| compound | symmetry | case | functional | remark | result | observed |
|---|---|---|---|---|---|---|
| GaZnHgCuTe<sub>4</sub> | #82 | temperature: 300 | r2SCAN meta-GGA | - | c-axis lattice thermal conductivity at 300 K from the Boltzmann transport equation with r2SCAN 2.19 W/m-K | - |
| Cu6AlSi | Pmm2 | (012) surface | r2SCAN meta-GGA | - | specific surface energy 1.52 J/m2 | - |
| Ruddlesden–Popper Ru<sub>3</sub>Sr<sub>4</sub>O<sub>10</sub> | #64 | (100) slab | r2SCAN meta-GGA | - | specific surface energy 0.71 J/m2 | - |
| Mg<sub>5</sub>Ca<sub>3</sub>LiP<sub>5</sub>S | #156 | - | r2SCAN with independent particles and G0W0's gap, at 589 nm | - | refractive-index anisotropy Δn at 589 nm (when below the direct energy gap) 0.029; refractive index n at 589 nm (below the direct band gap) 2.58 | - |
| Y2AsBr2 | R-3m | - | r2SCAN, with independent particles | - | film extinction coefficient at 193 nm 1.27; index of refraction of the film at 193 nm 2.33 | - |
| Au<sub>3</sub>Ag<sub>3</sub>Ge<sub>4</sub>Si<sub>6</sub>P<sub>12</sub> | #160 | (02-21) slab | r2SCAN meta-GGA | may be polar | specific surface energy 0.97 J/m2 | - |
| RbScTi<sub>2</sub>O<sub>6</sub> (rubidium scandium titanium oxide) | #148 | - | PBE0 | - | enthalpy of formation -3.15 eV per atom | - |
| ZnAcAsO | #166 | - | HSE06 hybrid DFT | - | lattice thermal conductivity along the most conductive direction at 300 K from the Boltzmann transport equation with HSE06 7.72 W/m-K | - |
| ScAl4Ti5N10 | P3m1 | spin-orbit: if heavy | r2SCAN meta-GGA | - | α²F-weighted log-average phonon energy from r2SCAN, including any correction for SOC 28.9 meV; defect-free London length λ<sub>L</sub> calculated with r2SCAN, including the spin-orbit correction if any 78 nm; coherence length ξ of the defect-free superconductor from r2SCAN, with any correction for spin-orbit interaction 37 nm; superconducting gap variation across the Fermi surface (r2SCAN, SOC-corrected where applicable) 29 %; electron–phonon coupling constant times mean square phonon energy (r2SCAN, including any spin–orbit correction) 1048 meV² | - |
| calcium hydride (CaH<sub>2</sub>) | #136 | - | r2SCAN meta-GGA | - | enthalpy of formation -0.55 eV per atom | CaH2 (Pnma): formation enthalpy = -44.5 kcal/mol (298 K) |
| Ga<sub>19</sub>Sb<sub>15</sub>P<sub>4</sub> | #146 | - | r2SCAN meta-GGA | - | mean atomic volume 26.8 Å3/atom | - |
| NaMnInF6 | P42nm | - | r2SCAN+U | the magnetic order is undecided | net magnetic moment μ 0.00 μB per atom | - |